First-principles data

- YAl₃N₄ (space group No. 8), Be(Al), an ordered alloy, on the 2a site with 4 N neighbours at a mean 1.92 Å: r2SCAN (remark: this charge state isn't settled) shortest Be–N bond length, q = -1 1.65 Å, Be displacement from the ideal lattice site, charge state -1 1.09 Å